According to DFT (LDA), the neutral tantalum vacancy in LaTaN2O (Pmc21) (40-atom cell) (remark: doubtful: the moment doesn't fit the electron count, so bands are partly filled on this k-mesh) has a M_tot per cell of 2.868 μ_B and a maximum local spin moment of 0.522 μ_B.
According to PBEsol+U, Gd substituting for Sr (4-fold site) in SrHfO3 (Cmcm) (1 in 8) (remark: doubtful) has a M_tot per cell of 7.148 μ_B and a maximum local spin moment of 6.889 μ_B.
At the vdW-DF-cx level, carbon replacing nitrogen (next to 2 Ga and 2 In) in ordered In0.2Ga0.8N (Imm2) (1 in 15) (remark: doubtful: the moment doesn't fit the electron count, so bands are partly filled on this k-mesh) shows a M_tot per cell of 0.832 μ_B and a maximum local spin moment of 0.334 μ_B.
According to DFT-r2SCAN, Sb substituting for Se (site 1 of 3) in Ag3PSe4 (Pmn21) (1 in 16) has a M_tot per cell of 1 μ_B and a maximum local spin moment of 0.259 μ_B.
At the DFT-PBEsol level, Mo substituting for Nb in NbVO5 (Pmn21) (12.5% Mo) shows a M_tot per cell of 0.982 μ_B.
At the DFT-r2SCAN level, tellurium replacing nitrogen in 3R β-CuCNS (R3m) (1 in 13) shows a M_tot per cell of 1 μ_B and a maximum local spin moment of 0.385 μ_B.
According to DFT-HSE06, Ni substituting for Pt in PtPdF5 (C2/c) (1 in 4) has a M_tot per cell of 2 μ_B and a maximum local spin moment of 1.767 μ_B.
At the MS-PBEl level, hydrogen replacing oxygen (site 2 of 3) in Ba2WO3F4 (Cc) (1 in 12) shows a M_tot per cell of 1 μ_B and a maximum local spin moment of 0.706 μ_B.
At the DFT-r2SCAN level, yttrium replacing strontium in SrMoF6 (P312) (1 in 6) shows a M_tot per cell of 13 μ_B and a maximum local spin moment of 1.373 μ_B.
At the DFT-r2SCAN level, barium replacing rubidium (site 2 of 2) in ordered Cs0.2Rb0.8I (R-3m) (1 in 12) (remark: doubtful: the moment doesn't fit the electron count, so bands are partly filled on this k-mesh) shows a M_tot per cell of 0.778 μ_B and a maximum local spin moment of 0.183 μ_B.
At the DFT-r2SCAN level, tin replacing aluminum (site 2 of 2) in KAlS2 (C2) (1 in 8) shows a M_tot per cell of 1 μ_B and a maximum local spin moment of 0.183 μ_B.
At the DSH level, a neutral Ag vacancy in BeAgVO4 (I-4) (35-atom cell) shows a M_tot per cell of 1 μ_B and a maximum local spin moment of 0.144 μ_B.
At the DFT-r2SCAN level, nitrogen replacing oxygen (site 3 of 9) in La3YSc2O9 (Cm) (1 in 27) shows a M_tot per cell of 1 μ_B and a maximum local spin moment of 0.704 μ_B.
At the r2SCAN+D3(BJ) level, phosphorus replacing sulfur (site 3 of 5) in a sheet of Mo3S5Te (1 in 15) shows a M_tot per cell of 1 μ_B and a maximum local spin moment of 0.211 μ_B.
At the AK13 level, mercury replacing gold in CsAuZnTe2 (Cmme) (12.5% Hg) shows a M_tot per cell of 1 μ_B and a maximum local spin moment of 0.195 μ_B.
According to r2SCAN+D3(BJ), K substituting for Sr in SrO2 (Cmcm) (1 in 12) has a M_tot per cell of 0.985 μ_B and a maximum local spin moment of 0.182 μ_B.
At the DFT-HSE06 level, K substituting for Sr in Sr2RuZnO6 (C2/m) (1 in 8) shows a M_tot per cell of 7 μ_B and a maximum local spin moment of 1.155 μ_B.
At the MGGAC level, niobium replacing molybdenum in ZnMoO4 (P21/c) (1 in 4) shows a M_tot per cell of 1 μ_B and a maximum local spin moment of 0.236 μ_B.
At the r2SCAN+rVV10 level, a neutral chlorine antisite on the tellurium site in a sheet of RhTeCl (36-atom cell) shows a M_tot per cell of 1 μ_B and a maximum local spin moment of 0.397 μ_B.
According to DFT-r2SCAN, silicon replacing phosphorus in Sr2PAt (R-3m) (1 in 7) has a M_tot per cell of 0.997 μ_B and a maximum local spin moment of 0.198 μ_B.
According to DFT-PBEsol, Gd substituting for Y in fergusonite YNbO4 (C2/c) (1 in 4) has a M_tot per cell of 7 μ_B and a maximum local spin moment of 6.870 μ_B.
At the DFT-PBEsol level, gallium replacing germanium in NaGeSbO5 (C2/c) (1 in 6) shows a M_tot per cell of 0.946 μ_B and a maximum local spin moment of 0.158 μ_B.
According to PBEsol+U, the neutral lithium vacancy in NaLiMnS2 (P1) (30-atom cell) (remark: doubtful) has a M_tot per cell of 0.484 μ_B and a maximum local spin moment of 4.462 μ_B.
According to r2SCAN+D3(BJ), antimony replacing sulfur (site 3 of 4) in TiSn3S8 (P-3m1) (1 in 24) (remark: doubtful: the moment doesn't fit the electron count, so bands are partly filled on this k-mesh) has a M_tot per cell of 0.751 μ_B and a maximum local spin moment of 0.155 μ_B.
According to SCAN+rVV10, erbium replacing yttrium in YRhH6 (R-3m) (1 in 4) has a M_tot per cell of 3 μ_B and a maximum local spin moment of 3.077 μ_B.
According to DFT-PBEsol, rhodium replacing strontium (17-fold site) in beta-Sr2SiO4 (P21/c) (1 in 8) has a M_tot per cell of 3 μ_B and a maximum local spin moment of 1.936 μ_B.
At the PBEsol+D3(BJ) level, a neutral arsenic antisite on the selenium site in a sheet of AsSeCl (36-atom cell) (remark: doubtful: the moment doesn't fit the electron count, so bands are partly filled on this k-mesh) shows a M_tot per cell of 0.509 μ_B and a maximum local spin moment of 0.028 μ_B.
According to r2SCAN+D4, phosphorus replacing oxygen (site 3 of 4) in LiHZnCO4 (Pmn21) (1 in 16) has a M_tot per cell of 1 μ_B and a maximum local spin moment of 0.263 μ_B.
At the WC level, arsenic replacing selenium (site 2 of 3) in Cs2P2MnSe6 (P21/c) (8.33% As) shows a M_tot per cell of 9 μ_B and a maximum local spin moment of 4.184 μ_B.
According to TASK, magnesium replacing vanadium in alpha-V2O5 (25% Mg) (remark: doubtful: the cells may differ in a second way, such as a distortion that only some of them made, so their differences needn't come from the stated change) has a M_tot per cell of 1 μ_B and a maximum local spin moment of 0.467 μ_B.
At the DFT-r2SCAN level, boron replacing germanium in orthorhombic perovskite ZnGeO3 (12.5% B) (remark: doubtful: the cell isn't fully relaxed) shows a M_tot per cell of 1 μ_B and a maximum local spin moment of 0.410 μ_B.
At the DFT-PBEsol level, rubidium replacing strontium in Sr2CrTaO6 (I4/m) (1 in 8) (remark: not the ground state) shows a M_tot per cell of 11 μ_B and a maximum local spin moment of 2.196 μ_B.